Simulation summary

r2SCAN+rVV10 gives the band of the umbrella of SnH3 bonded to Si (one mode per cell) at the reacting site after the step SnH4(g) → SnH3* + H* (at an adatom and the nearest rest atom (bare Si and bare Si)) on clean Si(111)-2×2 with adatoms (1.5 nm² cell) (remark: not checked against measurements; this method's intensities are noisy on Si and Ge, and weak ones by twofold or more; the product may have lower forms) an IIR per cell (E ⊥ surface) of 100 km/mol. rev-vdW-DF2 gives the band of the Si-I stretch of I bonded to Si (mixed with the skeletal bend at SiH2 bonded to I and O; one mode per cell) at the reacting site before the step O-SiH2I* + H2O → O-SiH2(OH)* + HI (earlier: SiH2I2 binds at O-H and loses I as HI) on hydroxylated α-cristobalite SiO2(101) (single silanols, 4.9 OH/nm²) (cell area 1.6 nm²) (remark: not checked against measurements; less sure, as it couples to atoms that were held) an IIR per cell (E ⊥ surface) of 5.3 km/mol. PBEsol predicts that the band of the skeletal bend at Hf bonded to seven O (mixed with the skeletal bend at Mo bonded to Cl and four O; 3 modes per cell) at the reacting site after the step O-H* + MoO2Cl2 → O-MoO2Cl* + HCl on hydroxylated (-111)-oriented monoclinic HfO2 surface with 2.3 × 10¹⁴ terminal and 2.3 × 10¹⁴ bridging OH per cm² (cell area 1.3 nm²) (remark: not checked against measurements; the product may have lower forms; less sure, as it couples to atoms that were held) has an IIR per cell (E ⊥ surface) of 29 km/mol. rev-vdW-DF2 gives the band of the antisymmetric N-H stretch of NH2 bonded to Si (one mode per cell) at the reacting site after the step N-H* + MoF6 → N-MoF5* + HF on β-Si3N4(0001) covered with NH2 (6.0 nm⁻²) and NH (6.0 nm⁻²) (cell area 1.5 nm²) (remark: not checked against measurements; the product may have lower forms) an IIR per cell (E ⊥ surface) of 0.2 km/mol.